| Crystal | Symmetry | Case | Functional | Mn-B distance (in the most stable configuration found) [Å] |
|---|---|---|---|---|
| Cu | Fm-3m, #225 | Mn-B pair (Mn on Cu's site and interstitial B), 108-site supercell | r2SCAN | 2.06 |